* WVCSi in Pmm2: PET-MAD-S 1.6 (machine-learned potential) K_0 220 GPa
* CoPdSn2 in P-3m1: DFT (PBEsol) mean atomic volume 18.0 Å³/atom